DFT results

HSE06 run on CsRbAl2F8 in R-3 finished: calculated bandgap = 8.96 eV
r2SCAN run on BaIn₂Pd₂ in P4/nmm finished: width of the energy range where the principal components of Re ε differ in sign = 0.00 eV, average imaginary part of the interband relative permittivity (800–2500 nm) = 37
HSE06 run on Ni₂ScSn₂V in Pmn2₁ finished: calculated bandgap = 0.56 eV
r2SCAN run on AgAu₂Sc₃ in P3̄m1 finished: mean atomic volume = 19.5 A^3/atom
r2SCAN run on O₂P₂S₆Sr₃ in P3̄m1 finished: electron effective mass m_n* (density of states) = 0.59 mₑ, conduction band effective density of states N_c at 300 K = 1.1e+19 cm⁻³, ΔE to next CB = 0.97 eV, valence-band hole effective mass = 0.79 mₑ, hole DOS effective mass = 1.3 mₑ, effective density of states in the valence band at 300 K = 3.6e+19 cm⁻³
r2SCAN run on GaGe₃Ni₄ in Cm finished: V_zz(Ga) = -11.6 ×10²¹ V/m², asymmetry parameter η of the Ga EFG tensor = 0.23, unsigned quadrupole coupling constant (QCC) of Ga = 48.0 MHz, highest nuclear quadrupole resonance frequency of gallium = 24.2 MHz
r2SCAN+SOC run on Ca₃Ce₂N₆Zr in C2/m finished: r2SCAN E_g w/ SOC = 1.53 eV
r2SCAN+U run on titanium(II) oxide (TiO) in P1 finished: m_e* at 19° from [011] = 0.81 mₑ, m_e* at 10° from [011̄] = 2.2 mₑ, electron effective mass at 19° from the normal to the bc plane = 3.5 mₑ
r2SCAN+rVV10 run on LaRhSr in P3m1 finished: E_form = -0.39 eV per atom
r2SCAN+rVV10 run on protactinium(V) chloride (PaCl₅) in C2/c finished: mean net atomic charge of Pa from Bader analysis = 2.66 e, mean net atomic charge of Cl from Bader analysis = -0.53 e
r2SCAN run on HfIn₂Li₂Pd₂Sc in P4̄m2 finished: mean Bader basin volume V_Bader of Li = 3.4 Å^3, mean Bader basin volume V_Bader of Sc = 12.3 Å^3, mean Bader basin volume V_Bader of Hf = 16.6 Å^3, mean Bader basin volume V_Bader of Pd = 26.1 Å^3, mean Bader basin volume V_Bader of In = 24.8 Å^3
r2SCAN+rVV10 run on FrSrSb in P4/nmm finished: mean net atomic charge of Fr from Bader analysis = 0.67 e, mean net atomic charge of Sr from Bader analysis = 1.35 e, mean net atomic charge of Sb from Bader analysis = -2.02 e
r2SCAN+U run on K₂O₆PuU in Fm3̄m finished: mean atomic volume = 16.0 A^3/atom
r2SCAN run on Ag₄Ba₂In₃Sn in P4̄m2 finished: real part of the relative permittivity at 633 nm = -11, dielectric loss factor ε″ at 633 nm wavelength = 14
r2SCAN run on Ge₂IrZr₂ in P4/mbm finished: unsigned quadrupole coupling constant (QCC) of Ge = 33.7 MHz, highest nuclear quadrupole resonance frequency of germanium = 5.62 MHz
r2SCAN run on YbFeB4 in Pbam finished: log-log slope of magnetic moment versus volume = 3.77, hydrostatic bulk modulus = 190 GPa
r2SCAN+rVV10 shifted to the HSE06 gap run on AgCsS₂SeZr in P2₁/m finished: index of refraction at 14° to the a-axis for a wavelength of 589 nm = 2.59, refractive index along the b axis at 589 nm = 2.99, refractive index n for 589 nm light polarised at 37° to the c axis = 3.08
r2SCAN run on Nb12Al3Sb in Pmmm finished: reflectivity at 450 nm = 55 %, reflectivity at 550 nm = 58 %, reflectivity at 633 nm = 59 %, reflectivity at 650 nm = 58 %
r2SCAN run on Ra3MgTaNbO9 in P3m1 finished: mean Bader basin volume V_Bader of Ra = 23.8 Å^3, mean Bader basin volume V_Bader of Mg = 5.0 Å^3, mean Bader basin volume V_Bader of Ta = 9.1 Å^3, mean Bader basin volume V_Bader of Nb = 9.1 Å^3, mean Bader basin volume V_Bader of O = 13.3 Å^3
r2SCAN run on Ba2Mg5Zn4 in C2/m finished: orbital-resolved DOS at E_F for Ba 5d (eV⁻¹ per Ba atom) = 0.99, orbital-resolved DOS at E_F for Zn 3d (eV⁻¹ per Zn atom) = 0.005
r2SCAN run on Si₃Y₅ in P6₃/mcm finished: Drude plasma energy ħΩ_p = 1.69 eV, root-mean-square Fermi velocity = 2.28 ×10⁵ m/s, ρλ = 42.5 ×10⁻¹⁶ Ω m², minimum plasma frequency = 1.66 eV, ħω_p (max) = 1.74 eV, resistivity–mean free path product along the best axis = 34.4 ×10⁻¹⁶ Ω m²
r2SCAN+rVV10 run on Bi₂SbSe₆Tl₃ in C2/m finished: energy above the hull (EAH) = 2 meV atom⁻¹, E_coh = 3.06 eV per atom, crystallographic density D_x = 7.75 g/cm3, spin-orbit-corrected formation energy per atom = -0.386 eV per atom
r2SCAN+rVV10 run on Br₂ClIn in C2 finished: band gap pressure coefficient = -49.5 meV/GPa, calculated hydrostatic deformation potential of the gap (dE_g/dlnV) = 0.76 eV, calculated volume deformation potential of the minimum direct band gap = 0.81 eV, hydrostatic bulk modulus = 15.3 GPa
r2SCAN+rVV10 run on Bi₂Ca in Cmcm finished: V_zz(Ca) = 0.39 ×10²¹ V/m², asymmetry parameter η of the Ca EFG tensor = 0.27, unsigned quadrupole coupling constant (QCC) of Ca = 0.384 MHz, highest nuclear quadrupole resonance frequency of calcium = 0.082 MHz
r2SCAN run on Sc4ZnAl3 in R-3m finished: E_form = -0.46 eV per atom
r2SCAN run on Ag₃S₄Si in Pmn2₁ finished: elastic modulus c44 = 10.8 GPa, elastic modulus c55 = 13.5 GPa, elastic modulus c66 = 7.0 GPa
r2SCAN+rVV10 shifted to the HSE06 gap run on Cs₃Se₆U₂Y in C2/m finished: refractive index at 589 nm for light polarized at 22° to b = 1.96, index of refraction at 23° to the a-axis for a wavelength of 589 nm = 2.13, refractive index at 589 nm nearly normal to the ab plane = 2.27
r2SCAN run on Co₆Ga₅Ge in Cmmm finished: mean atomic volume = 11.7 A^3/atom
r2SCAN run on Hf9InSn2 in P4/mmm finished: density of states at the Fermi energy = 0.58 per eV per atom
r2SCAN+rVV10 run on AuAlTe2 in P-1 finished: calculated bandgap = 1.19 eV
r2SCAN run on CrMn₂S₆Tl₃ in C2/m finished: net magnetic moment μ = 0.92 μB per atom
r2SCAN run on Au₄InZn₂ in R3̄m finished: CIE L* = 93, CIE 1976 a* coordinate = 1, b* coordinate in CIELAB colour space = 4, CIELAB chroma C* = 4